DFT results

BaMoPO6 (P-31c), on the lattice of BaMoAsO6; r²SCAN; net magnetic moment μ 0.11 μ_B/atom
Cs2NaVClF5 (I4mm), opposite spins on successive (110) layers; HSE; net magnetic moment μ 0.00 μ_B/atom
CrTe2F (R-3m); r²SCAN; net magnetic moment μ 0.75 μ_B/atom
CoNiCu (P3m1), at 4 GPa; rSCAN; net magnetic moment μ 0.82 μ_B/atom
V2OF5 (C2), (001) in-plane biaxial strain of -3.6%; r²SCAN; net magnetic moment μ 0.38 μ_B/atom
C4H12Cl2CoN20 (P4nc), external pressure of 16 GPa; PBEsol+SOC; net magnetic moment μ 0.03 μ_B/atom
TiMnCo4Pb2 (P4/nmm), in the unit cell of TiMnCo4Sn2; GGA-PBEsol; net magnetic moment μ 0.88 μ_B/atom
LiUFe4Sb4 (Cmmm); r²SCAN; net magnetic moment μ 1.30 μ_B/atom
Sc2MnAlO6 (R3); HSE; net magnetic moment μ 0.40 μ_B/atom
Hf2Ir2Co2InPb (P-4m2); MS0; net magnetic moment μ 0.38 μ_B/atom
Co4PtNi (Pmm2); GGA-PBEsol; net magnetic moment μ 1.28 μ_B/atom
Sc3CoIn2 (P4/mmm), external pressure of 10 GPa; WC; net magnetic moment μ 0.00 μ_B/atom
UAgCu4 (F-43m); r²SCAN (remark: not the ground state); net magnetic moment μ 0.38 μ_B/atom
ReAu3Cu (C2/c), -2% biaxial strain in the (100) plane; r²SCAN; net magnetic moment μ 0.43 μ_B/atom
YMnCuP2 (I-4m2); GGA-PBEsol (remark: not the ground state); net magnetic moment μ 0.34 μ_B/atom
KNdO2 (R-3m), +1.5% biaxial strain in the (10-10) plane; GGA-PBEsol; net magnetic moment μ 0.75 μ_B/atom
MnFe2Al3 (Cmmm), external pressure of 4 GPa; WC; net magnetic moment μ 0.51 μ_B/atom
WNi4Al (F-43m); HSE03 (remark: doubtful); net magnetic moment μ 0.28 μ_B/atom
Nb3Mn5Co3Zn (P3m1); r²SCAN (remark: doubtful); net magnetic moment μ 0.23 μ_B/atom
Y2TiMoCSi2 (Cm), Cm ordered phase, 33% dissimilar pairs; GGA-PBEsol; net magnetic moment μ 0.09 μ_B/atom
Fe4ZnGa3 (R-3m), [1-100] axis strained by -2.4%, remaining dimensions unchanged; HSE; net magnetic moment μ 1.24 μ_B/atom
KTlRuF6 (F-43m); WC; net magnetic moment μ 0.22 μ_B/atom
Mo4Rh8Co3Ir (Cm); HSE; net magnetic moment μ 0.36 μ_B/atom
Rb5RhSeO2 (P4/mmm); BEEF-vdW; net magnetic moment μ 0.22 μ_B/atom
MnFe2Co4Pt2 (P3m1); rVV10; net magnetic moment μ 1.54 μ_B/atom
CdNi5 (Cmmm); HSE; net magnetic moment μ 0.63 μ_B/atom
Mo6Co7 (R-3m), +2.4% uniaxial strain along [0001]; v2-sregTM; net magnetic moment μ 0.26 μ_B/atom
TaCo2 (Fd-3m), external pressure of 6 GPa; GGA-PBEsol; net magnetic moment μ 0.17 μ_B/atom
NiGaO3 (P63/mmc); SCAN+rVV10; net magnetic moment μ 0.20 μ_B/atom
Mg3HfTi2Ag6 (Cmmm), -2% uniaxial strain along [100]; HSE; net magnetic moment μ 0.28 μ_B/atom
H4CuO2F2 (C2/m); rev-vdW-DF2; net magnetic moment μ 0.11 μ_B/atom
YCo2P2 (P4/nmm); HSE; net magnetic moment μ 0.19 μ_B/atom